{"compound": "NiMoWNb", "space_group": "F-43m", "method": "PBEsol", "lowest ω_opt(Γ) (< 0 if imaginary) [cm⁻¹]": 130.6}
{"compound": "Mo3Ta", "space_group": "Cmmm", "method": "PET-OMAD-S (machine-learned potential)", "incompressibility [GPa]": 239}